At the HSE06 level, the Y-Au compound YAu in Cmcm shows a density of states within about 0.2 eV of the Fermi energy of 0.650 states/eV per atom and a Fermi-surface average of v$_{F}$ of 4.023 10⁵ m/s.

At the r²SCAN+SOC level, the La-Sc-Sn compound La$_{2}$ScSn$_{2}$ in Immm shows a density of states within about 0.2 eV of the Fermi energy of 0.881 states/eV per atom.

At the mBEEF level, the Ti-V-Ru compound TiV$_{2}$Ru in F$\bar{4}$3m shows a density of states within about 0.2 eV of the Fermi energy of 1.154 states/eV per atom and a Fermi-surface average of v$_{F}$ of 3.795 10⁵ m/s.

At the LDA (VWN) level, the Mo-Ni-Rh compound Mo$_{2}$NiRh in Cmmm shows a density of states within about 0.2 eV of the Fermi energy of 0.888 states/eV per atom and a Fermi-surface average of v$_{F}$ of 3.621 10⁵ m/s.

According to r²SCAN, the scandium titanium nitride Sc$_{2}$TiN$_{3}$ in Immm (on the lattice of Sc2ZrN3) has a density of states within about 0.2 eV of the Fermi energy of 0.279 states/eV per atom.

According to AM05, the yttrium ruthenium palladium silicide YRuPdSi$_{2}$ in I$\bar{4}$m2 has a density of states within about 0.2 eV of the Fermi energy of 0.445 states/eV per atom.

According to HSE06, the Zr-Ag-Sn compound ZrAgSn in F$\bar{4}$3m has a density of states within about 0.2 eV of the Fermi energy of 0.529 states/eV per atom, a Fermi-surface average of v$_{F}$ of 5.486 10⁵ m/s, a G$_{H}$ of 34.09 GPa, an E$_{VRH}$ of 92.10 GPa, a C11 of 132.1 GPa and a C12 of 88.46 GPa.

At the MS-PBEl level, Ca4GeP in P4/mmm shows a density of states within about 0.2 eV of the Fermi energy of 0.392 states/eV per atom.

At the HISS level, the V-Al-Zn compound V$_{6}$AlZn in Amm2 shows a density of states within about 0.2 eV of the Fermi energy of 0.602 states/eV per atom.

At the r²SCAN level, FeB-type titanium monosilicide in Pnma (+1% biaxial strain in the (001) plane, other dimensions held) shows a density of states within about 0.2 eV of the Fermi energy of 0.281 states/eV per atom, a strain energy per atom of 3.345 meV atom⁻¹ and a mean in-plane stress (negative in compression) of 3.559 GPa.

At the LDA level, L21 TiNi$_{2}$Ga shows a density of states within about 0.2 eV of the Fermi energy of 0.813 states/eV per atom and a Fermi-surface average of v$_{F}$ of 2.904 10⁵ m/s.

According to LDA, the lutetium platinum germanide LuPtGe$_{3}$ in I4mm (on the lattice of LaPtGe3) has a density of states within about 0.2 eV of the Fermi energy of 0.307 states/eV per atom.

At the r²SCAN level, the iron nickel nitride Fe$_{7}$NiN$_{2}$ in I4/mmm shows a density of states within about 0.2 eV of the Fermi energy of 0.582 states/eV per atom and a highest spin magnetic moment among all atomic sites of 3.125 μ_B.

At the r²SCAN level, rock-salt zirconium mononitride shows a density of states within about 0.2 eV of the Fermi energy of 0.323 states/eV per atom and a Fermi-surface average of v$_{F}$ of 10.47 10⁵ m/s.

At the r²SCAN level, IrSb in P63/mmc (+3.6% uniaxial strain along [1-100]) shows a density of states within about 0.2 eV of the Fermi energy of 0.458 states/eV per atom, a Fermi-surface average of v$_{F}$ of 7.779 10⁵ m/s, a strain energy per atom of 10.54 meV atom⁻¹ and a uniaxial stress (tension positive) of 5.041 GPa.

According to GGA-PBEsol, Mg2Sc6N in Fm-3m has a density of states within about 0.2 eV of the Fermi energy of 1.126 states/eV per atom, a G$_{H}$ of 41.90 GPa, an E$_{VRH}$ of 103.6 GPa, a C11 of 97.42 GPa, a C12 of 49.69 GPa and a C44 of 61.07 GPa.